formula; method; remark; result
interface between Y(0001) and MoB(112) (α-MoB type); r2SCAN+rVV10; -; "work of separation 3.65 J/m²; work of adhesion (at most twice the metal's surface energy) 2.42 J/m²; contact angle 0 degrees; spacing 2.00 Å"
interface between CoAl(110) and Ti-terminated Ti3SiC2(0001) (312 MAX type); r2SCAN+rVV10; -; "work of separation 4.64 J/m²; work of adhesion (at most twice the metal's surface energy) 4.64 J/m²; spacing 2.32 Å"
P21/m MoTe2(001) on I4/mmm Rb2HgO2(001); r2SCAN+rVV10; this method failed a lab check: work of separation; work of separation 0.26 J/m²
P-62m TaN(10-11) covered by P6_3/mmc PdTe(10-11); r2SCAN+rVV10; -; "work of separation 1.98 J/m²; shortest distance across 2.13 Å; contact potential 0.90 eV"
P6/mmm LaZn5(10-10) covered by Pa-3 PdAs2(100); r2SCAN+rVV10; -; "work of separation 2.25 J/m²; shortest distance across 2.38 Å; contact potential 2.08 eV"
Pm-3m BaMoO3(100) covered by Pnma IrGe(001); r2SCAN+rVV10; -; "work of separation 1.56 J/m²; shortest distance across 1.89 Å; contact potential 1.49 eV"
Pmc2_1 ScAlN2(110) [wurtzite (10-10)] covered by I4/mmm XeF2(101); r2SCAN+rVV10; -; "work of separation 2.10 J/m²; shortest distance across 1.68 Å; interface dipole 2.28 eV"
interface between Cu3Au(111) and SrO(001) (rock salt type); r2SCAN+rVV10; this method failed a lab check: a work of adhesion's change between two substrates; "work of separation 0.94 J/m²; work of adhesion (at most twice the metal's surface energy) 0.94 J/m²; contact angle 115 degrees"
P4/mmm TiAl(110) on Pnnm RuP2(101); r2SCAN+rVV10; this method failed a lab check: work of separation; work of separation 3.80 J/m²
interface between Bi(0001) and ZrN(110) (rock salt type); r2SCAN+rVV10; -; "work of separation 1.24 J/m²; work of adhesion (at most twice the metal's surface energy) 0.62 J/m²; contact angle 0 degrees; spacing 2.62 Å"
I-42d CuBS2(110) covered by R3m MoS2(0001); r2SCAN+rVV10; -; "work of separation 0.27 J/m²; shortest distance across 3.29 Å; interface dipole 0.13 eV"
R-3m As(0001) on F-43m GaAs(110); r2SCAN+rVV10; this method failed a lab check: work of separation; work of separation 0.25 J/m²